With RPA@PBEsol//r2SCAN+rVV10, we obtain for trimethylaluminum (TMA) adsorbed on clean Pd(111) (molecular adsorption, coverage 0.95 nm⁻²) (remark: not checked against measurements; partly dissociated, with a bond stretched by over 18%; counts from the monomer, though the vapour can be largely dimers) an Ead (negative values indicate attraction to the surface) of -1.78 eV.
Calculations on EtSH adsorbed on α-cristobalite SiO2(101) with 2.4 OSiMe3 and 2.4 OH per nm² (molecular adsorption, coverage 0.61 nm⁻²) with ωB97M-V//r2SCAN+rVV10 (remark: not checked against measurements; one of several forms of this termination) yield an Ead (negative values indicate attraction to the surface) of -0.55 eV.